| Crystal | Space group | System | Method | Remark | Result |
|---|---|---|---|---|---|
| intermetallic LiMgPdSn | P-42m, #111 | - | r²SCAN | - | near-Fermi-level density of states (DOS, window half-width ≈ 0.4 eV) 0.271 states/eV per atom; total energy with respect to the F-43m-ordered phase 54.43 meV per atom |
| Ta2WFe | P4/mmm | spins ferromagnetic | BLYP+SOC | - | near-Fermi-level density of states (DOS, window half-width ≈ 0.4 eV) 0.711 states/eV per atom; largest on-site spin moment 0.833 Bohr magnetons; max. abs. orbital moment on a single atom 0.050 Bohr magnetons |
| intermetallic TiMnCo₄Pb₂ | P4/nmm, #129 | - | PBEsol | - | near-Fermi-level density of states (DOS, window half-width ≈ 0.4 eV) 0.531 states/eV per atom; spin polarization P close to the Fermi level 19.72 %; largest on-site spin moment 3.374 Bohr magnetons |
| LaFeSnN | P4/nmm | spins alternating (110) planes | PBEsol | - | near-Fermi-level density of states (DOS, window half-width ≈ 0.4 eV) 0.686 states/eV per atom; largest on-site spin moment 1.938 Bohr magnetons; energy relative to the ferromagnetically initialized state 193.2 meV per Fe atom |
| WSi₂ (tungsten disilicide) | Pnma, #62 | - | HSE06 | - | near-Fermi-level density of states (DOS, window half-width ≈ 0.4 eV) 0.070 states/eV per atom |
| In₆O (indium oxide) | R-3m, #166 | - | r²SCAN+SOC | - | near-Fermi-level density of states (DOS, window half-width ≈ 0.4 eV) 0.292 states/eV per atom |
| W2Re2S5Te3 | P3m1 | +2% biaxial strain in the (0001) plane | rev-vdW-DF2 | - | near-Fermi-level density of states (DOS, window half-width ≈ 0.4 eV) 0.408 states/eV per atom; strain energy per atom 9.753 meV per atom; mean biaxial stress (tension positive) 3.746 GPa |
| intermetallic Ni₈CuAu₃ | P-6m2, #187 | pressure: 6 GPa | GAM | - | near-Fermi-level density of states (DOS, window half-width ≈ 0.4 eV) 1.475 states/eV per atom; spin polarization P close to the Fermi level -70.93 %; largest on-site spin moment 0.602 Bohr magnetons |
| intermetallic Pt₄Ag₂InGa | P4/mmm, #123 | +2% biaxial strain in (001), no Poisson relaxation | PBEsol | - | near-Fermi-level density of states (DOS, window half-width ≈ 0.4 eV) 0.293 states/eV per atom; strain energy per atom 13.95 meV per atom; mean biaxial stress (tension positive) 6.805 GPa |
| Mn3Cr5Fe3Si5 | R3m | +1.5% biaxial strain in the (0001) plane | PBEsol | doubtful: the cells may be in different spin or electronic states, so their differences needn't come from the stated change | near-Fermi-level density of states (DOS, window half-width ≈ 0.4 eV) 0.893 states/eV per atom |
| HfWN2 | P-6 | +0.8% biaxial strain in the (10-10) plane | sX-LDA | - | near-Fermi-level density of states (DOS, window half-width ≈ 0.4 eV) 0.141 states/eV per atom |
| PtPdV₆Si₄ (platinum palladium vanadium silicide) | Pm, #6 | - | optB88-vdW | - | near-Fermi-level density of states (DOS, window half-width ≈ 0.4 eV) 0.744 states/eV per atom |
| Ba₂SrRu₃O₉ (barium strontium ruthenium oxide) | R-3m, #166 | - | rSCAN | - | near-Fermi-level density of states (DOS, window half-width ≈ 0.4 eV) 0.591 states/eV per atom |
| Fe₃B (triiron boride) | I-42m, #121 | biaxially strained by -3% in the (001) plane | r²SCAN | - | near-Fermi-level density of states (DOS, window half-width ≈ 0.4 eV) 0.532 states/eV per atom; spin polarization P close to the Fermi level -27.19 %; largest on-site spin moment 2.331 Bohr magnetons |
| ZrTaCoNi3 | Cm | Cm order with 33% unlike pairs | PBEsol | - | near-Fermi-level density of states (DOS, window half-width ≈ 0.4 eV) 1.115 states/eV per atom; total energy with respect to the R3m-ordered phase -3.819 meV per atom |
| HfMo₃Se₂Te₆ | P3m1, #156 | - | PBEsol | - | near-Fermi-level density of states (DOS, window half-width ≈ 0.4 eV) 0.241 states/eV per atom |